First-principles data

Q: What does rev-vdW-DF2 give for CH2CCH(ads) → CHCCH(ads) + H(ads) on CoSi2(110) with mixed Co/Si termination (remark: not checked against measurements)?
A: The reaction energy at infinite separation of the adsorbed species is 0.65 eV.